Sc2MnGa (space group No. 123) / MACE-MPA-0 (machine-learned potential) / elastic constant C44 55.43 GPa / Poisson's ratio (Hill average) 0.186 / longitudinal speed of sound in a polycrystal 4.817 km/s / transverse speed of sound in a polycrystal 2.993 km/s / elastic Debye temperature 373.4 K
NiAu5Ga2Bi2 (space group No. 156) / PET-OMat-S (machine-learned potential) (remark: doubtful: it relaxed to a cell whose proportions differ from the given one's by over 8%) / elastic constant C44 8.15 GPa / Poisson's ratio (Hill average) 0.429 / longitudinal speed of sound in a polycrystal 2.429 km/s / transverse speed of sound in a polycrystal 0.858 km/s / elastic Debye temperature 103.3 K